Computed values

At the DFT-PBE level, Cd1 S1 Se4 Sn4 (Imm2) (on the lattice of CdZn4SSe4) shows a density of states within about 0.2 eV of the Fermi level of 0.248 states/eV per atom.
At the revPBE level, Ag2 Al1 As1 Pt2 (P4mm) shows a density of states within about 0.2 eV of the Fermi level of 0.542 states/eV per atom.
At the PW91 level, antiperovskite La$_{3}$AlC shows a density of states within about 0.2 eV of the Fermi level of 0.788 states/eV per atom.
According to DFT (LDA), Mo1 N2 Zr1 (P$\bar{3}$m1) (+1% uniaxial strain along [1-100]) has a density of states within about 0.2 eV of the Fermi level of 0.328 states/eV per atom, a mean Fermi velocity of 3.556 10⁵ m/s, an energy relative to the unstrained cell of 1.302 meV/atom and a uniaxial stress, positive in tension of 3.952 GPa.